Computed values

We ran r2SCAN meta-GGA on an O atom (bonded to 3 In; 3.88 Å from the defect) at an O vacancy holding one H (charge -1; as H on metal; the missing O was bonded to 4 In; nearest metals In at 1.7 Å, In at 1.9 Å, In at 2.6 Å, In at 2.6 Å and In at 4.0 Å) in a-InGaZnO (In:Ga:Zn = 10:1:1) (remark: such values missed their lab check; a learned potential made the glass; it may ionize in a larger cell; metals trap two of the electrons, and in HSE06 such forms are almost never as stable as charge +1) and found that its C_Q(¹⁷O) is 3.69 MHz and its η (EFG) is 0.28. When a substitutional Au dopant in diamond (C) (net spin 2 μB at charge -1 and 1 μB at charge -2) is calculated with r2SCAN meta-GGA, the offset ΔQ of the potential energy curve minima for charge states -1 and -2 is 1.11 amu^½ Å and the ΔR_max between charge states -1 and -2 is 0.07 Å.